DFT results

| compound | symmetry | case | theory | remark | mean electron effective mass [m_e] |
|---|---|---|---|---|---|
| LiAlTi2O6 | No. 25 | at the lattice parameters of LiAlZr2O6 | PBEsol | doubtful: the cells may differ in a second way, such as a distortion that only some of them made, so their differences needn't come from the stated change | 2.26 |
| zirconium germanate | No. 150 | 0.5 GPa | PBEsol | - | 0.68 |
| GaSbSe3 | - | nanosheet | LDA | - | 0.30 |
| HfZrGe2O8 | C2/m | - | r2SCAN | - | 0.36 |